compound & space group & case & functional & remark & result \\
\hline
AlH2(dmap) adsorbed on Al-terminated NiAl(100) & - & dmap: 1-dimethylamino-2-propoxide & optB88-vdW//rev-vdW-DF2 & the same calculation in rev-vdW-DF2 missed its lab check on binding energies & ΔG_ads (harmonic approximation, 200 °C, 10 Pa) -1.78 eV; ΔG_ads (harmonic approximation, 300 °C, 10 Pa) -1.48 eV; ΔG_ads (harmonic approximation, 400 °C, 10 Pa) -1.18 eV \\
an intermediate of the gas-phase ligand exchange AlH(C2H5)2 + AlH3 → AlH2(C2H5) + AlH2(C2H5) & - & singlet, with both the old and the new bonds & ωB97X-D3(BJ) & - & relative entropy at 298 K and 1 bar (vs. separated reactants) -162.5 J/(mol K); interatomic distance of the additional Al···Al contact between the reactants 2.56 Å; Mayer BO of the additional intermolecular Al-Al bond between the reactants 0.30; net charge of the first reactant fragment from Hirshfeld population analysis 0.07 e \\
tetragonal ordered In₀.₅Al₀.₅P & P4̄m2 & potassium interstitial & r2SCAN & - & dNN(K–Al) at q = +1 2.72 Å \\
elementary reaction WO₂* → WO* + O* on Si-terminated WSi₂(112) (tetragonal phase) at a preadsorbed Si coverage of 16.9 nm⁻² & - & surface cell area 1.24 nm² & optB88-vdW//rev-vdW-DF2 & the same calculation in rev-vdW-DF2 missed its lab check on clean surfaces' barriers; the layer has a lower arrangement that the search missed; the surface itself rearranges & transition-state energy referenced to the vapor-phase reactant -4.77 eV; change in apparent activation energy relative to the clean surface, both measured from the gas phase -0.35 eV \\
aluminum nitride & - & calcium-on-aluminum substitution, charge +1, spin 1, about Cs symmetry, nucleus: Al with 4 N at 1.86 to 1.91 Å, 1.91 Å from the atom with the most spin, mean of 2 alike & HSE06 & the isotropic part lacks core polarization & aluminum-27 A-tensor principal value closest to zero -11.7 MHz; intermediate-magnitude principal value of the ²⁷Al hyperfine tensor -13.0 MHz; principal ²⁷Al hyperfine coupling of largest magnitude -13.2 MHz \\
rutile stannic oxide & - & niobium–zinc complex (Nb_Sn–Zn_Sn), ground-state configuration in each charge state & HSE06 & the supercell may bias an open shell's anisotropy; not checked against measurements & dE_f/dε_∥ ((001) biaxial strain, tension positive, charge state +1, EF = E_VBM) -32 meV/%; dE_f/dε for uniaxial stress ∥ [100] (ε > 0 in tension, q = +1, EF = E_VBM, min. over orientations) -12 meV/%; formation energy change per unit tensile strain under [100] uniaxial stress, highest value over orientations, q = +1, EF at the valence band maximum -1 meV/% \\
amorphous oxide of Ga and Zn in the atomic ratio 5:1 & - & O atom (bonded to 3 Ga; 3.73 Å from the defect) at interstitial H (charge +1; as a hydroxyl; nearest metals Ga at 2.4 Å, Zn at 2.5 Å, Zn at 2.5 Å, Ga at 2.6 Å and Ga at 2.8 Å) & HSE06 on r2SCAN geometries & such values missed their lab check; a learned potential made the glass & NQCC C_Q for ¹⁷O 5.49 MHz \\
clean Au(111) surface & - & Cl atom (in Cl4Mo; bonded to Mo; Cl-Mo 2.25 Å) of the adsorbed product of the step MoCl5 → MoCl4* + Cl*, adsorbed at a surface density of 0.86 × 10¹⁴ per cm² & PBEsol ΔSCF on r2SCAN+rVV10 geometries & not checked against measurements; the real surface's full reconstruction is left out; the product may have lower forms & Cl 2p3/2 binding energy shift relative to Cl bonded to H in gas-phase HCl (work function of the adsorbate-free surface added) -4.26 eV \\